With HSEsol, we obtain for a Cu_Ni center (next to 4 Mo and 8 Pt) in MoPt4Ni3 (#12) (1 in 12) (remark: doubtful: the cells may be in different spin or electronic states, so their differences needn't come from the stated change) a DOS within ~0.4 eV of EF of 0.369 states/eV per atom, a spin polarization near the Fermi level of -1.11 % and a net spin magnetic moment per cell of 16.85 μB.

Calculations on a neutral Si-on-Pd antisite in Ca2Pd2Si (Fdd2) (30-atom cell) with optB88-vdW yield a DOS within ~0.4 eV of EF of 0.403 states/eV per atom.

Calculations on a Bi_Te center (next to 1 Ti and 2 Zr) in ZrTiTe4 (#10) (1 in 16) with v2-sregTM yield a DOS within ~0.4 eV of EF of 0.455 states/eV per atom.

With HSE06 hybrid DFT, we obtain for a Zn_V center in L10 VIr (#123) (1 in 16) a DOS within ~0.4 eV of EF of 0.687 states/eV per atom.

With HISS, we obtain for a Bi_Ta center in L12 TaIr3 (1 in 8) a DOS within ~0.4 eV of EF of 0.201 states/eV per atom.

With r2SCAN+SOC, we obtain for a Sb_Sn center (site 3 of 4) in La3Ru2Sn7 (#10) (1 in 14) a DOS within ~0.4 eV of EF of 0.568 states/eV per atom.

Calculations on BaZnGa (#187) with SCAN+rVV10 yield a DOS within ~0.4 eV of EF of 0.782 states/eV per atom.

With r2SCAN meta-GGA, we obtain for a Ga_Ti center in A15 Ti3Ir (1 in 24) a DOS within ~0.4 eV of EF of 1.155 states/eV per atom.

With r2SCAN meta-GGA, we obtain for Cd substituting for Pd (site 3 of 3) in YPd6Cu6 (C2/m) (1 in 12) a DOS within ~0.4 eV of EF of 0.331 states/eV per atom.

With PBEsol+U+SOC, we obtain for Ba5V5O14 (P-3m1) a DOS within ~0.4 eV of EF of 0.172 states/eV per atom, a largest local spin magnetic moment μ_spin of 2.167 μB and a largest orbital moment magnitude on any atom of 0.859 μB.

Calculations on a N_C center (site 3 of 4) in disilicon carbide (#8) (8.33% N) with HSE06 hybrid DFT yield a DOS within ~0.4 eV of EF of 0.117 states/eV per atom.

With r2SCAN+SOC, we obtain for an In_Ge center (site 2 of 3) in La2PdAu3Ge4 (#115) (1 in 16) a DOS within ~0.4 eV of EF of 0.411 states/eV per atom.

Calculations on an Al_Ga center in Ta10Ga6N (#162) (1 in 12) with DFT (PBEsol) (remark: doubtful: the average over energy may be far from the value at the Fermi level itself, and can even change the other way) yield a DOS within ~0.4 eV of EF of 0.406 states/eV per atom.

Calculations on a neutral Ti_Al center in Ti2MoAlC2 (#186) (48-atom cell) with HSE06 hybrid DFT yield a DOS within ~0.4 eV of EF of 0.293 states/eV per atom.

Calculations on MgRhPdZn (#216) with rev-vdW-DF2 yield a DOS within ~0.4 eV of EF of 0.309 states/eV per atom.

With r2SCAN meta-GGA, we obtain for a neutral V_Cu center in Y5Co2Cu (#69) (32-atom cell) a DOS within ~0.4 eV of EF of 1.038 states/eV per atom.